Computed values

PBEsol+D3(BJ)+SOC gives wurtzite ZnTe (P63mc) (at 3 GPa) a CBM effective mass of 0.09 m_e. As measured, ZnTe (F-43m) at ambient pressure has an electron mass of 0.12 m_e (weighted average over directions).

PBEsol+U predicts that Zn₂BeS₂Se (P3m1) has a cell volume per atom of 18.7 Å3/atom.

MS2 gives AlB2-type TiB2 (P6/mmm) an electronic density of states near the Fermi level (within about 0.4 eV) of 0.133 states/eV per atom.

r2SCAN gives In₂Ca (P6₃/mmc) (remark: doubtful) an ab-plane electron-phonon resistivity at 300 K of 25.74 μΩ cm, a phonon resistivity ρ_ph parallel to c at T = 300 K of 56.47 μΩ cm, a λ of 0.105 and an electronic mean free path at T = 300 K of 30.39 nm.